When S$_3$SeTl$_3$V (R3m) is calculated with DFT-LDA (remark: doubtful: it includes the strain energy of another functional's geometry), the energy of mixing ΔE$_{mix}$ (reference states: Tl$_3$VSe$_4$ and Tl$_3$VS$_4$, both in space group I-43m) is -1.442 meV per atom.
We ran DFT (PBEsol) on a sheet of SnS2 and found that its electron affinity (EA) is 5.3 eV.
When the (111) surface of Tl2SnCl6 (Fm-3m) (11.9 Å film) is calculated with DFT-LDA, the E$_{vac}$ − E$_{VBM}$ is 7.4 eV.
We ran HSEsol on the (110) surface of cubic BaCl2 (Fm-3m) (12.9 Å film) and found that its calculated smallest direct gap is 5.903 eV.